First-principles data

We ran r²SCAN molecular dynamics on the recoil ejection of Cl from the surface of Si(110), with one H on each top Si atom, then modified (added HCl: 2.4 per nm²) (kick along the outward normal to the Cl atom, which has 1 Cl-Si bond to the surface and lies 1.01 Å below the highest atom, 1.25 nm² cell at 0 K) (remark: not checked against measurements) and found that its est. post-escape outward K.E. of Cl (recoil energy 9.322 eV) is 0.79 eV, its est. post-escape outward K.E. of Cl (recoil energy 9.848 eV) is 2.14 eV, its est. post-escape outward K.E. of Cl (recoil energy 10.99 eV) is 3.92 eV and its est. post-escape outward K.E. of Cl (recoil energy 13.68 eV) is 7.10 eV. We ran r²SCAN molecular dynamics on the recoil ejection of Cl from the surface of initially bare cubic TaN(100), then modified (N replaced by 3 Cl: 5.2 per nm²) (0.77 nm² slab at 0 K, outermost Cl launched along the outward normal, 4 bonds to substrate Ta) (remark: not checked against measurements) and found that its est. post-escape outward K.E. of Cl (recoil energy 6.991 eV) is 2.13 eV. When the recoil ejection of Cl from the surface of (110) surface of molybdenum, initially bare, with 7.2 chlorine atoms added per square nanometer (0.84 nm² slab at 0 K, outermost Cl launched along the outward normal, 3 bonds to substrate Mo) is calculated with r²SCAN molecular dynamics (remark: not checked against measurements), the est. post-escape outward K.E. of Cl (recoil energy 6.127 eV) is 1.83 eV. When the recoil ejection of Cl from the surface of initially bare amorphous HfO2, then modified (O replaced by 2 Cl: 0.8 per nm²) (kick along the outward normal to the Cl atom, which has 2 Cl-Hf bonds to the surface and lies 0.44 Å below the highest atom, 1.19 nm² cell at 0 K) is calculated with r²SCAN molecular dynamics (remark: not checked against measurements; a learned potential made the glass), the est. post-escape outward K.E. of Cl (recoil energy 8.377 eV) is 1.54 eV.